| Formula | Symmetry | Method | Remark | Formation energy [eV per atom] | measured |
|---|---|---|---|---|---|
| CaZrTi2O7 | C2 | MACE-MPA-0 (machine-learned potential) | - | -3.34 | CaZrTi2O7 (zirconolite, C2/c): formation enthalpy -3.4992 eV/atom (298.15 K, oxide melt solution calorimetry) |
| niobium digermanide | I4/mmm | r2SCAN | - | -0.25 | NbGe2 (P6222): formation enthalpy -20.8 kcal/mol (298 K) |
| KRbH2I4 | I422 | MACE-MPA-0 (machine-learned potential) | - | -0.89 | - |
| BaMnO2 | Cmcm | HSE06 | - | -2.11 | - |
| In2SnS5 | P1 | r2SCAN | - | -0.55 | - |
| Rh2Ni4AlGe5 | I4/mmm | r2SCAN | - | -0.18 | - |
| HfRhP | F-43m | PBEsol | - | -1.02 | - |
| ZrAuCu | I4mm | PBEsol | - | -0.39 | - |
| LiThNSe | R-3m | r2SCAN | - | -1.91 | - |
| RhAl3 | Cmcm | SevenNet-0 (machine-learned potential) | - | -0.61 | - |
| InB2P2Sb | P3m1 | HSE06 | doubtful: it includes the strain energy of another functional's geometry | 0.20 | - |
| calcium magnesium silicide | P4/nmm | AM05 | doubtful: it includes the strain energy of another functional's geometry | -0.40 | - |
| Lu2Cl3I3 | P-6 | r2SCAN | - | -2.05 | - |
| CaPtSiGe2 | I4mm | MS2 | doubtful: it includes the strain energy of another functional's geometry | -0.55 | - |
| CsInSe2 | I-4m2 | MS2 | doubtful: it includes the strain energy of another functional's geometry | -0.96 | - |
| Ag2SnTe3 | Imm2 | mBEEF | doubtful: it includes the strain energy of another functional's geometry | -0.21 | - |
| Al6P2As3Sb | P3m1 | optB86b-vdW | - | -0.45 | - |
| NbRhNi | P6_3/mmc | PBEsol | - | -0.38 | - |
| TiCrIr6 | P4/mmm | LDA | doubtful: it includes the strain energy of another functional's geometry | -0.45 | - |
| BaMgSe2 | R3m | PBEsol | - | -1.54 | - |
| CdAlSbTe | R3m | LDA | - | -0.22 | - |
| BiRhF6 | R-3 | r2SCAN | - | -2.16 | - |
| fluorite-type barium bromide | - | HSE06 | - | -2.52 | BaBr2 (Pnma): formation enthalpy -2.62 eV/atom (298 K) |
| Sc2InGaN4 | P2/m | PBEsol | - | -0.96 | - |